Calculations on a defect pair of a Ga vacancy and substitutional Cd on the Ga site in gallium(III) phosphide (charge -2, atom: P with 2 Ga at 2.39 to 2.40 Å, 1 P at 2.45 Å and 1 Cd at 2.76 Å, 1.7 Å from the defect) with r2SCAN ΔSCF (remark: such values missed their lab check, which had only other elements; one k-point can split like atoms by about 0.3 eV; less sure, as charge may have moved towards the hole) yield a P 2p core-electron binding energy shift (ΔCEBE) relative to the pristine lattice of -0.38 eV and a final-state relaxation contribution to the P 2p BE shift from the perfect-lattice value of -0.31 eV.
With PBEsol ΔSCF on r2SCAN geometries, we obtain for a defect pair of substitutional P on the Si site and substitutional Al on the Si site in 4H-silicon carbide (P6₃mc, no. 186) (4H polytype, charge 0, on the Si site with 4 C at 1.88 to 1.89 Å, atom: P with 4 C at 1.77 to 1.83 Å, part of the defect) (remark: such values missed their lab check, which had only other elements) a P 2p XPS chemical shift vs. P on the Si site (q = +1) of -0.48 eV.
Calculations on a defect pair of substitutional P on the Si site and substitutional N on the O site in zirconium orthosilicate (I4₁/amd, no. 141) (charge 0, atom: P with 1 N at 1.56 Å and 3 O at 1.57 Å, part of the defect) with r2SCAN ΔSCF (remark: such values missed their lab check, which had only other elements) yield a P 2p XPS chemical shift vs. P on the Si site (q = +1) of -1.39 eV, an initial-state component of the P 2p XPS chemical shift, referenced to phosphorus substituting for silicon in the +1 charge state of -1.13 eV and a core-hole screening contribution to the P 2p binding-energy shift with respect to substitutional P_Si with charge +1 of -0.26 eV.
Calculations on P on Ge's site next to a vacancy of Ge in α-quartz GeO2 (P3121) (charge -1, atom: P with 4 O at 1.47 to 1.60 Å, part of the defect) with HSE06 ΔSCF on r2SCAN geometries (remark: such values missed their lab check, which had only other elements) yield a P 2p XPS chemical shift vs. P on the Ge site (q = +1) of -2.88 eV.
Calculations on a defect pair of a P antisite on the In site and substitutional O on the P site in indium(III) phosphide (charge +1, atom: P with 3 P at 2.25 Å, part of the defect) with HSE06 ΔSCF on r2SCAN geometries (remark: such values missed their lab check, which had only other elements; one k-point can split like atoms by about 0.3 eV) yield a P 2p core-electron binding energy shift (ΔCEBE) relative to the pristine lattice of 2.06 eV.